First-principles data

r2SCAN+rVV10 on rescaled PBEsol geometries predicts that the Cd impurity on the (111) surface of cubic nickel (Fm-3m) (Cd adatom attached to the close-packed B-type step (triangular microfacet) of unreconstructed vicinal (332), terrace width 11.3 Å, one Cd per 7.3 Å of step) has an atomic magnetic moment of cadmium of 0.0 μ_B.